First-principles data

MgFe₃O₂(PO₄)₂ (space group P2₁/c) by a test of r2SCAN+U's magnetic order (no splitting calculated) -> average altermagnetic spin splitting (HSE06) 0.000 eV
TlCuCoS₂ (space group Cc) by a study of an altermagnet's splitting in HSE06 (with r2SCAN's k-mesh correction) (remark: from a coarse k-mesh) -> average altermagnetic spin splitting (HSE06) 0.068 eV
copper monoxide (space group P4₂/mmc) by a test of r2SCAN's magnetic order (no splitting calculated) -> average altermagnetic spin splitting (HSE06) 0.000 eV
nickel(II) chromate (space group Cmcm) by a study of an altermagnet's splitting in HSE06 (with r2SCAN's k-mesh correction) (remark: from a coarse k-mesh) -> average altermagnetic spin splitting (HSE06) 0.019 eV
Ni₅Nb₂O₁₀ (space group Cmmm) by a study of an altermagnet's splitting in HSE06 (with r2SCAN+U's k-mesh correction) (remark: from a coarse k-mesh) -> average altermagnetic spin splitting (HSE06) 0.017 eV
NaCr₂O₅ (space group C2/c) by a test of r2SCAN+U's magnetic order (no splitting calculated) -> average altermagnetic spin splitting (HSE06) 0.000 eV
MnSnO₂ (space group Cc) by a study of an altermagnet's splitting in HSE06 (with r2SCAN+U's k-mesh correction) -> average altermagnetic spin splitting (HSE06) 0.126 eV
cesium trichlorocobaltate(II) (space group P6₃/mmc) by a test of r2SCAN+rVV10's magnetic order (no splitting calculated) -> average altermagnetic spin splitting (HSE06) 0.000 eV